Calculated properties

r²SCAN run on palladium(II) sulfide (PdS) [P4_2/mmc] finished: G_H = 21.57 GPa, Young's modulus E in the Hill approximation = 60.78 GPa, C11 = 159.3 GPa, C12 = 47.73 GPa, C13 = 102.3 GPa, C33 = 246.4 GPa
GGA-PBEsol run on CdHe2TiF6 [Fm-3m] finished: G_H = 24.93 GPa, Young's modulus E in the Hill approximation = 67.49 GPa, C11 = 171.8 GPa, C12 = 29.32 GPa, C44 = 10.06 GPa